Task: estimate the r2SCAN result for the neutral S vacancy (site 4 of 6) in a sheet of TiSnS₃Se (36-atom cell) (remark: doubtful).
Answer: electron affinity χ 5.40 eV

Task: estimate the HSE06 result for Ag₃LaGa₂O₆ in C2/m.
Answer: mass per unit volume 6.881 g/cm3, average nearest-neighbor distance ⟨dNN⟩ 2.071 Å, a-axis length 5.580 Å, b-axis length 9.685 Å, unit cell dimension c 6.494 Å and ∠(a, c) of the conventional cell 106.3 °

Q: What does r2SCAN+D4 give for the (100) facet of okayamalite (Ca₂B₂SiO₇) (7.1 Å film)?
A: The surface energy per unit area is 1.05 J/m2.

Task: estimate the BEEF-vdW result for Ta₄Nb₄CN₃ in P3m1.
Answer: density of electronic states g(E) within roughly 0.4 eV on either side of the Fermi level 0.417 states/eV per atom

Q: What does HSEsol give for neutral H at an interstitial site in Nb₇Rh in R3̄m (32-atom cell)?
A: The density of electronic states g(E) within roughly 0.4 eV on either side of the Fermi level is 0.654 states/eV per atom.

Task: estimate the r2SCAN result for Mg substituting for Ir in NbIr3 in Pm-3m (2.08% Mg).
Answer: a-axis length 3.903 Å, average of the 12 shortest interatomic distances from the doping site 2.796 Å and ΔV/V (per-atom volumes) 0.264 %

Q: What does LDA give for the (100) surface of Mg2SnSiP4 in I-4 (14.5 Å film)?
A: The E_vac − E_VBM is 4.94 eV.

Q: What does PBEsol give for a neutral Rh interstitial in Sr₂LaRh in Cm (36-atom cell, from the pure elements) (remark: doubtful: it relaxed to a cell whose proportions differ from the given one's by over 8%)?
A: The formation energy E_f is -1.04 eV.

Q: What does BEEF-vdW give for ordered TlO₃Br₀.₅Cl₀.₅ in R3m?
A: The volume per atom is 20.6 Å^3/atom.

Q: What does HSE06 give for Al incorporated on the Sc sublattice in rock salt scandium monoselenide in Fm3̄m (1 in 16)?
A: The density of electronic states g(E) within roughly 0.4 eV on either side of the Fermi level is 0.419 states/eV per atom.

Q: What does HSE06@PBE give for Rb incorporated on the K sublattice (next to 3 As, 6 K and 1 P) in K₄ZnAsP in R3m (1 in 16)?
A: The theoretical widest band gap in the vicinity of the Fermi level is 1.484 eV and the theoretical E_gap (HOMO-LUMO) is 1.484 eV.

Q: What does HSE12 give for a neutral C interstitial in NbIrCo4 in F-43m (24-atom cell) (remark: doubtful: the run may have ended in a false, metastable or unconverged electronic or spin state)?
A: The density of electronic states g(E) within roughly 0.4 eV on either side of the Fermi level is 0.155 states/eV per atom, the spin polarization near the Fermi level is 15.97 %, the net magnetic moment of the simulation cell (spin only) is 31.99 μB and the maximum local spin moment is 2.265 μB.

Q: What does HSE06 give for As incorporated on the Si sublattice (4-fold site) in La₂Cu₄ZnSi₃ in C222 (1 in 9)?
A: The ΔE_sub is -0.63 eV.

Q: What does vdW-DF2 give for scandium niobate (ScNbO₄) in C2/c?
A: The effective mass of electrons is 1.42 m0.

Q: What does PET-OMAD-S (machine-learned potential) give for a neutral Pd vacancy (site 4 of 5) in Sc3Pd12Sn in P4/mmm (32-atom cell, from the pure elements)?
A: The formation energy E_f is 1.79 eV.

Q: What does HSE06 give for the (10-10) surface of Ti4Ru in R-3m (8.9 Å film)?
A: The density of electronic states g(E) within roughly 0.2 eV on either side of the Fermi level is 0.560 states/eV per atom.

Q: What does MN15-L give for the neutral Cd vacancy (site 2 of 2) in Mg₃Cd₂HgS₆ in Cm (36-atom cell)?
A: The theoretical widest band gap in the vicinity of the Fermi level is 1.742 eV and the theoretical E_gap (HOMO-LUMO) is 0.000 eV.

Q: What does PBEsol give for RuPtNi₃Al₅ in P4mm?
A: The lowest zone-centre optic mode frequency (negative when imaginary) is 74.41 1/cm.

Q: What does r2SCAN give for Cd incorporated on the Cu sublattice (site 2 of 2) in wurtzite-kesterite copper zinc silicon sulfide (1 in 8)?
A: The theoretical widest band gap in the vicinity of the Fermi level is 1.820 eV and the theoretical E_gap (HOMO-LUMO) is 0.000 eV.
When undoped Cu2ZnSiS4 (orthorhombic, wurtzite-derived, Pmn21) is measured, the band gap is 2.94 eV.

Task: estimate the PBEsol+DMFT result for Rh substituting for Fe (next to 8 Fe) in Fe3Si in Fm-3m (1 in 24).
Answer: largest paramagnetic-state d-shell local moment at long times 2.349 μB and maximum equal-time d-shell moment 2.614 μB

Task: estimate the optPBE-vdW result for Sr2Ca2SiGe in Imma.
Answer: volume per atom 31.5 Å^3/atom

Q: What does vdW-DF-C09 give for vanadium incorporated on the Zr sublattice (site 2 of 2) in Zr₃Ni₄Bi₂Sb₂ in Fmm2 (1 in 9)?
A: The net magnetic moment of the simulation cell (spin only) is 0.980 μB and the maximum local spin moment is 1.083 μB.

Q: What does r2SCAN+rVV10 give for the (100) surface of Sc4Ru3Co in I4/mmm (6.7 Å film)?
A: The WF is 4.18 eV.

Q: What does r2SCAN+SOC give for AgPdAl₃ in P3m1?
A: The theoretical energy gap is 0.00 eV.

Task: estimate the GW (G0W0 from r2SCAN) result for ZnPSeS₂ in C2/m.
Answer: theoretical direct gap Eg,dir 3.447 eV

Q: What does r2SCAN+D3(BJ) give for a sheet of ordered W₀.₇₅Mo₀.₂₅S₂ in Pm (2 layers)?
A: The cleaving energy is 0.48 J/m2.

Q: What does HISS+SOC give for a sheet of Bi₂In₃SbTe₉ in Cm (1 layer)?
A: The theoretical direct gap Eg,dir is 1.032 eV.

Task: estimate the r2SCAN result for the (010) Sc₃CoCu₂ surface in Cmmm (13.4 Å film) (remark: doubtful: it includes the strain energy of another functional's geometry).
Answer: surface energy per unit area 1.34 J/m2

Q: What does HSE06 give for the (112̄0) delta-Pd₂Al₃ surface in P3̄m1 (4.2 Å film)?
A: The density of electronic states g(E) within roughly 0.2 eV on either side of the Fermi level is 0.495 states/eV per atom.

Q: What does EAM (force field) give for PdCuAg₅Au in Fmm2?
A: The PdCuAu₆–PdCuAg₆ mixing energy (I4/mmm endmembers as reference) is 16.55 meV atom⁻¹.

Task: estimate the r2SCAN+SOC result for Ba₄Au₃ in P1̄ (remark: doubtful: it includes the strain energy of another functional's geometry).
Answer: E_f -0.66 eV/atom

Q: What does PBEsol give for the (112̄0) GdCuGe surface in P6₃/mmc (4.2 Å film) (remark: doubtful)?
A: The density of electronic states g(E) within roughly 0.2 eV on either side of the Fermi level is 0.337 states/eV per atom and the spin polarization near the Fermi level is -17.53 %.